Simulation summary

LDA gives Al₂B₄N₅Sb in Cm, #8 (remark: doubtful: the cells may differ in a second way, such as a distortion that only some of them made, so their differences needn't come from the stated change) a density of states within about 0.4 eV of the Fermi energy of 0.082 states/eV per atom. PBEsol predicts that ZnGaAlO4 in Imma (+2.4% biaxial strain in the (001) plane) has a maximum distance from Ga to its first-shell neighbors of 2.009 angstrom and an ε_⊥ (normal to the (001) plane) of -2.667 %.